(001)-oriented monoclinic HfO2 after surface hydroxylation (7.6 × 10¹⁴ OH/cm² in bridging sites), surface Hf atom (bonded to 6 O, and to Cl of the adsorbate; 1.1 Å below the adsorbate-free surface's top heavy atom) beside the adsorbed product of the step O-H* + AlCl3 → O-AlCl2* + HCl, coverage 0.95 per nm²
functional: r2SCAN+rVV10
remark: the product may have lower forms
shortest Hf–O bond length: 1.99 Å
d_max(Hf–O): 2.32 Å
bond length between surface Hf and adsorbate Cl: 2.69 Å